Simulation summary

* PtSeO3 (P21/m): r2SCAN+rVV10 volume 14.5 Å³ per atom
* CuRu5Pt2Zn2 (C2): PET-OMAD-S (machine-learned potential) bulk modulus 245 GPa
* MnCr2B4 (Immm): PBEsol+DMFT largest lasting moment of a d shell in the paramagnet 1.072 μB, largest instantaneous moment of a d shell 2.133 μB, mass enhancement of the quasiparticles 2.139
* Lu12AsPS8 (Amm2): DFT-HSE06 density of states within about 0.4 eV of the Fermi level 0.403 states/eV per atom
* Ag2In, (001)-cut slab, ~12 Å thick ({0001} of the parent hexagonal lattice): DFT-PBEsol density of states within about 0.2 eV of the Fermi level 0.288 states/eV per atom
* Ti2InN (R3m): HISS density of states within about 0.2 eV of the Fermi level 0.399 states/eV per atom, mean Fermi velocity 4.097 10⁵ m/s
* Cd3Hg3SeTe5 (Cm): PBEsol+D3(BJ) computed gap between filled and empty levels 0.000 eV
* CaMgHg2Zn3S7 (Cm): DFT-PBEsol energy of formation -0.84 eV per atom
* Nb3Mo (Fm-3m), Mn substitutional on Mo, 1 out of 8: DFT-r2SCAN substitution energy 0.72 eV
* MgMnF4 (C2/c): DFT-PBEsol bulk modulus 84 GPa
* Ga3Al2As4Sb (Cm), neutral Al vacancy (site 1 of 2), 30-atom supercell: DD-RSH-CAM (remark: doubtful: the moment doesn't fit the electron count, so bands are partly filled on this k-mesh) computed widest gap near the Fermi level 1.045 eV, computed gap between filled and empty levels 0.000 eV, net spin moment of the cell 0.750 μB, largest spin moment on one atom 0.273 μB
* Cs3Te2Se2 (P-1): DFT-HSE06 computed band gap 0.00 eV
* H8CdCuO4Cl4 (P-1), N substitutional on O (2-fold site), 1 out of 8: DFT-HSE06 (remark: doubtful) computed widest gap near the Fermi level 2.234 eV
* ScSbTe(010) (Pnma), thickness t = 4.0 Å: DFT-PBEsol work function 4.56 eV
* La2Cu2Ga(100) (Immm), thickness t = 8.6 Å: DFT-r2SCAN mean distance to the nearest neighbour 2.704 Å, distance between the film's outermost nuclei 6.606 Å, shortest distance between two atoms 2.417 Å
* AuCuIn4 (P4/mmm), neutral antisite Au on the Cu sublattice, 24-site supercell, all Δμ = 0 relative to the elemental phases: vdW-DF2 (remark: doubtful: it includes the strain energy of another functional's geometry) defect formation energy 0.04 eV
* InGa4As4Sb (Cm): HISS computed band gap 1.04 eV
* CuSnSbSe3 (P21/m): HSE12s computed smallest direct gap 0.797 eV
* Co3IrAl2Ga2 (Pmmm): DFT-HSE06 (remark: doubtful: the cells may be in different spin or electronic states, so their differences needn't come from the stated change) bulk modulus 67 GPa
* NiCu2Al2 (R3m), Sn substituting for Al (next to 6 Al and 6 Cu), 1 in 14: r2SCAN+rVV10 (remark: doubtful) substitution energy 1.39 eV
* SrNiGa3(100) (I4mm), thickness t = 10.7 Å: DFT-PBEsol work function 3.78 eV
* MgV2ZrO6 (R3), Sn substitutional on vanadium (site 1 of 2), 1 out of 8: DFT-HSE06 (remark: doubtful) computed widest gap near the Fermi level 1.582 eV
* Sc5Ir4In(110) (P4/mmm), thickness t = 8.8 Å: DFT-r2SCAN mean distance to the nearest neighbour 2.725 Å, distance between the film's outermost nuclei 7.078 Å, shortest distance between two atoms 2.661 Å
* WSnS4 (C2/m), 2D slab, thickness of 2 layers: DFT (LDA) density of states within about 0.2 eV of the Fermi level 0.357 states/eV per atom
* MnCoPd6 (P4/mmm), neutral Pd vacancy (next to 4 Co and 8 Pd), 32-atom cell: DFT-PBEsol density of states within about 0.4 eV of the Fermi level 1.085 states/eV per atom, spin polarisation near the Fermi level -34.70 %, net spin moment of the cell 31.05 μB, largest spin moment on one atom 3.969 μB
* MgCdZn2Te4(11-20) (R3m), thickness t = 6.6 Å: DFT-HSE06 electron affinity 3.26 eV
* CaAlSiN3(100) (P21), thickness t = 14.7 Å: DFT-PBEsol ionization potential 3.76 eV
* Co8Ga (I4/mmm): DFT-PBEsol (remark: without LO-TO splitting) top optical phonon 289 cm⁻¹
* CoNiSi (Pnma), Mg substitutional on Si, 1 out of 8: PET-OMat-S (machine-learned potential) substitution energy 1.87 eV
* Ga2PAs (P4/mmm): GFN1-xTB (tight binding) bulk modulus 74 GPa
* RuB, (10-10)-cut slab, thickness of about 12 Å, with substitution of the outermost B by Ga: HSEsol (remark: doubtful) work function 4.23 eV
* Ag2CO3 (P-6), B substitutional on C (site 1 of 3), 1 out of 6: DFT-HSE06 (remark: doubtful) computed widest gap near the Fermi level 1.299 eV, net spin moment of the cell 1 μB [experimental value: undoped Ag2CO3 (monoclinic, P21/m): band gap = 2.5 eV]